DFT results

Compound & Symmetry & Case & Theory & Remark & Result \\
\hline
ScMo$_2$C$_2$H & P$\bar{3}$m1, No. 164 & (01$\bar{1}$2) surface plane & DFT-r2SCAN & - & E$_{surf}$ 1.82 J/m2 \\
Cs$_2$AgSbTe$_4$ & Fddd, No. 70 & - & r²SCAN+rVV10 & - & modulus of rigidity 6 GPa; Young modulus 15 GPa \\
ordered BeSe$_{0.5}$S$_{0.5}$ & P$\bar{4}$m2, No. 115 & - & r²SCAN+rVV10 & - & K$_0$ 90 GPa \\
ilmenite MgSnO$_3$ & - & - & DFT-r2SCAN & - & cell volume per atom 11.3 Å3/atom \\
K$_2$NiO$_2$ & I4/mmm, No. 139 & - & r²SCAN+U & - & crystallographic density D$_x$ 2.85 g/cc; decomposition energy (negative if stable) -27 meV atom⁻¹ \\
YInSiO$_4$ & Pnma, No. 62 & - & DFT-HSE06 & - & calculated energy band gap 2.21 eV \\
AgTi$_6$Nb$_3$O$_{20}$ & C2, No. 5 & - & DFT-HSE06 & without LO-TO splitting & maximum zone-center phonon frequency (no LO-TO splitting) 904 1/cm \\
BiN & P6$_3$mc, No. 186 & - & DFT-r2SCAN & - & cell volume per atom 21.0 Å3/atom \\